crystal	symmetry	system	expt.	theory	remark	result
ZrPb4Ge5	I-4	-	-	LAK	-	volume 33.9 Å³ per atom
B2 WMo	Pm-3m	-	-	DFT-PBE	without LO-TO splitting	maximum zone-center phonon frequency (no LO-TO splitting) 181 cm⁻¹
VZn2Al	P4/mmm	-3% biaxial strain in the (100) plane	-	PET-MAD-S 1.6 (machine-learned potential)	-	lowest q = 0 optical phonon frequency ν_opt (minus sign if imaginary) 179.6 cm⁻¹
HfN	P6₃/mmc	-	-	DFT (r2SCAN)	-	lowest q = 0 optical phonon frequency ν_opt (minus sign if imaginary) 128.8 cm⁻¹
AlIn₃N₆Sc₂	P31m	using the In₃AlGa₂N₆ cell parameters	-	DFT-PBEsol	-	computed bandgap energy 1.64 eV
MnNbO₄	Cmmm	at 4 GPa	-	CHGNet 0.3.0 (machine-learned potential)	-	volume 11.5 Å³ per atom
CrS₂Zr	Pmm2	-	-	DFT-PBE	not the ground state	electronic density of states near the Fermi level (within about 0.2 eV) 0.525 states/eV per atom; average Fermi velocity 2.508 10⁵ m/s; spin polarisation in the vicinity of the Fermi level 35.73 %; largest local spin magnetic moment μ_spin 2.438 μ_B
Se₄SnZr	-	2D form, using the ZrSnS₄ cell parameters	-	DFT-PBE	-	electronic density of states near the Fermi level (within about 0.2 eV) 0.206 states/eV per atom
Cu₅Ni₂	C2/m	biaxial ε∥ = -1%, (001) plane	-	PET-OMat-S (machine-learned potential)	-	strain-induced change in total energy 1.595 meV atom⁻¹; average of the two in-plane principal stresses (tension taken as positive) -2.294 GPa
ReS₃SeW	P3m1	-	-	DFT (LDA)	-	electronic density of states near the Fermi level (within about 0.4 eV) 0.516 states/eV per atom; largest local spin magnetic moment μ_spin 0.000 μ_B
Hf2TiNbN4	Imma	Imma order with 46% unlike pairs	-	DFT-PBE	-	E_form -1.54 eV atom⁻¹
C₁₂LiZn	P6/mmm	-	-	DFT-PBEsol	-	lowest q = 0 optical phonon frequency ν_opt (minus sign if imaginary) 39.35 cm⁻¹
t-O₂Zr	-	-	Poisson's ratio = 0.31 (tetragonal, TZP ceramic); O2Zr (phase not stated): longitudinal speed of sound = 7020 m/s (ceramic, sample density 5.70 g/cm3), transverse speed of sound = 3660 m/s (ceramic, sample density 5.70 g/cm3)	SevenNet-l3i5+D3(BJ) (machine-learned potential)	-	C44 25.25 GPa; VRH Poisson's ratio 0.339; longitudinal acoustic velocity (polycrystalline average) 6.537 km/s; shear sound speed (polycrystalline) 3.227 km/s; Debye temperature from elastic constants 478.1 K
Cd₂LiRu	Fm3̄m	-	-	PET-OMAD-S (machine-learned potential)	-	B0 102 GPa
O₉Pb₃SnTi₂	P4mm	-	-	DFT-PBEsol	-	volume 12.9 Å³ per atom
Zn2Mn2SeTe3	P3m1	-	-	WC	-	E_form -0.13 eV atom⁻¹
AlAs₄Ga₃	P3m1	-0.75% [0001] uniaxial strain	Ga0.75Al0.25As (alloy, F-43m): band gap = 1.81 eV (film, 300 K, direct, reflectivity)	TPSS	-	computed direct band gap 0.734 eV
Ga4AsSb3	P-43m	-	-	PET-OMat-S (machine-learned potential)	-	lowest q = 0 optical phonon frequency ν_opt (minus sign if imaginary) 54.49 cm⁻¹
CHf₃N₄Zr₂	R3m	-	-	DFT-PBEsol	-	cell length a 3.213 Å; lattice parameter c 39.30 Å; density ρ 11.15 g/cm³; mean nearest-neighbour distance 2.257 Å; min. Hf–1NN distance 2.228 Å; first-shell Hf bond distance (max.) 2.299 Å
Ga₂O₅Ti	C2/c	-	-	DFT-PBE	-	electron effective mass m* 1.26 m_e
As₂BiCl₂V	Pm	-	-	r2SCAN+rVV10	doubtful: it includes the strain energy of another functional's geometry	E_form -0.54 eV atom⁻¹
CPdSi	F4̄3m	using the NiSiC cell parameters	-	TPSS	-	electronic density of states near the Fermi level (within about 0.2 eV) 0.335 states/eV per atom; average Fermi velocity 5.528 10⁵ m/s
MoS₂Se₂W	Cm	biaxial ε∥ = -1%, (100) plane	-	GFN1-xTB (tight binding)	-	strain-induced change in total energy 2.221 meV atom⁻¹; average of the two in-plane principal stresses (tension taken as positive) -1.993 GPa
Al₃As₄B₅N₄	Cm	using the Al₃B₅N₄P₄ cell parameters	-	DFT-PBE	-	mean nearest-neighbour distance 1.722 Å; average As-site bond length (first coordination sphere) 2.316 Å